DFT results

Task: estimate the PBEsol result for a (010)-oriented slab of MgNi$_2$Zr (thickness ≈ 10 Å, indices referred to the ordered cell, Zn substituted for the outermost Mg).
Answer: mean nearest-neighbor separation 2.492 Å, vertical distance between the top and bottom atoms 8.287 Å and d$_{NN}$ between a substituted site and the rest of the film 2.439 Å

Task: estimate the r²SCAN+D3(BJ) result for a 2D sheet of ordered GaTe$_{0.5}$Se$_{0.5}$ (space group P3m1, No. 156) (1 ML).
Answer: mean nearest-neighbor separation 2.497 Å, vertical distance between the top and bottom atoms 4.845 Å and lattice parameter a 3.916 Å